First-principles data

PET-OMat-S (machine-learned potential) predicts that a Pt-on-Ir substitution in W3Mo3RuIr (space group R3, #146) (substituted fraction x = 1/4) has a substitutional energy of 0.1 eV.